Simulation summary

crystal & symmetry & case & theory & remark & result \\
\hline
zincblende AlP & - & barium incorporated on the aluminum sublattice (Ba_Al), with the pure elements as reservoirs & HSE06 & not converged with the cell's size; not checked against measurements & defect formation energy ΔHD,q (q = +1, EF = EV) 1.93 eV \\
zincblende ZnS & - & bismuth incorporated on the zinc sublattice (Bi_Zn), in the growth that favours it most, with chemical potentials relative to the elements of 0 eV for Bi and -1.26 eV for Zn & r2SCAN with HSE06 band edges & not checked against measurements & defect formation energy ΔHD,q (q = +1, EF = EV) -0.03 eV; defect formation energy ΔHD,q (q = 0, EF = EV) 2.43 eV; defect formation energy ΔHD,q (q = -1, EF = EV) 5.56 eV; defect formation energy ΔHD,q (q = -2, EF = EV) 9.35 eV; defect formation energy ΔHD,q (q = -3, EF = EV) 13.14 eV; formation energy with the Fermi level at midgap 1.66 eV \\
MgZn7Se8 & F-43m, cubic & niobium incorporated on the zinc sublattice (Nb_Zn), an ordered alloy, on the 4b site with 4 Se neighbours at a mean 2.47 Å, in the growth that favours it most, with chemical potentials relative to the elements of -0.35 eV for Nb and -0.17 eV for Zn & r2SCAN with HSE06 band edges & not checked against measurements & defect formation energy ΔHD,q (q = +2, EF = EV) -0.21 eV; defect formation energy ΔHD,q (q = +1, EF = EV) 0.34 eV; formation energy with the Fermi level at midgap 1.59 eV \\
Mg3CdTe4 & P-43m, cubic & interstitial phosphorus atom (P_i), an ordered alloy, in the growth that favours it most, with chemical potentials relative to the elements of -0.01 eV for P & r2SCAN+rVV10 with HSE06 band edges & a lower state may be missing; not checked against measurements & defect formation energy ΔHD,q (q = +2, EF = EV) 1.26 eV; defect formation energy ΔHD,q (q = +1, EF = EV) 1.40 eV; defect formation energy ΔHD,q (q = -1, EF = EV) 3.98 eV; defect formation energy ΔHD,q (q = -2, EF = EV) 7.55 eV; defect formation energy ΔHD,q (q = -3, EF = EV) 10.03 eV \\
cubic La2O3 & - & interstitial nitrogen atom (N_i), in the growth that favours it most, with chemical potentials relative to the elements of -1.03 eV for N & r2SCAN with HSE06 band edges & a lower state may be missing; not checked against measurements & defect formation energy ΔHD,q (q = +3, EF = EV) -0.43 eV; defect formation energy ΔHD,q (q = +2, EF = EV) 0.50 eV; defect formation energy ΔHD,q (q = +1, EF = EV) 2.52 eV; defect formation energy ΔHD,q (q = 0, EF = EV) 4.25 eV; defect formation energy ΔHD,q (q = -1, EF = EV) 6.82 eV; defect formation energy ΔHD,q (q = -2, EF = EV) 10.03 eV \\
ScAl7N8 & Cm, monoclinic & interstitial tungsten atom (W_i), an ordered alloy, in the growth that favours it most, with chemical potentials relative to the elements of 0 eV for W & r2SCAN with HSE06 band edges & a lower state may be missing; not checked against measurements & defect formation energy ΔHD,q (q = -1, EF = EV) 14.79 eV; defect formation energy ΔHD,q (q = -2, EF = EV) 19.58 eV; defect formation energy ΔHD,q (q = -3, EF = EV) 25.10 eV \\
Ga7AlAs8 & F-43m, cubic & strontium incorporated on the gallium sublattice (Sr_Ga), an ordered alloy, on the 24g site with 4 As neighbours at a mean 2.46 Å, in the growth that favours it most, with chemical potentials relative to the elements of -2.57 eV for Sr and -0.8 eV for Ga & r2SCAN with HSE06 band edges & not converged with the cell's size; the defect may not keep this charge in a larger cell; not checked against measurements & defect formation energy ΔHD,q (q = +1, EF = EV) 3.29 eV \\
MgZnO2 & Pmc21, orthorhombic & silver incorporated on the magnesium sublattice (Ag_Mg), an ordered alloy, in the growth that favours it most, with chemical potentials relative to the elements of 0 eV for Ag and -4.85 eV for Mg & r2SCAN with HSE06 band edges & the host itself is unstable; the chemical potentials are unsure; the defect may not keep this charge in a larger cell; not checked against measurements & defect formation energy ΔHD,q (q = +2, EF = EV) 1.34 eV \\
cubic BP & - & interstitial silver atom (Ag_i), in the growth that favours it most, with chemical potentials relative to the elements of 0 eV for Ag & r2SCAN with HSE06 band edges & a lower state may be missing; not checked against measurements & defect formation energy ΔHD,q (q = +1, EF = EV) 7.05 eV; formation energy with the Fermi level at midgap 8.03 eV \\
InAl3P4 & P-43m, cubic & interstitial molybdenum atom (Mo_i), an ordered alloy, in the growth that favours it most, with chemical potentials relative to the elements of -0.66 eV for Mo & r2SCAN with HSE06 band edges & a lower state may be missing; an unsure finite-size correction; not checked against measurements & defect formation energy ΔHD,q (q = +3, EF = EV) 1.77 eV \\
cubic Sc2O3 & Ia-3, cubic & interstitial argon atom (Ar_i), in the growth that favours it most, with chemical potentials relative to the elements of 0 eV for Ar & r2SCAN with HSE06 band edges & a lower state may be missing; the guest may have taken a host atom's site; not checked against measurements & defect formation energy ΔHD,q (q = +2, EF = EV) 3.13 eV \\
CdTe & - & interstitial magnesium atom (Mg_i), in the growth that favours it most, with chemical potentials relative to the elements of -1.02 eV for Mg & r2SCAN+rVV10 with HSE06 band edges + a hydrogenic model with r2SCAN's band mass & a lower state may be missing; not checked against measurements & defect formation energy ΔHD,q (q = +1, EF = EV) 0.68 eV; defect formation energy ΔHD,q (q = 0, EF = EV) 2.24 eV \\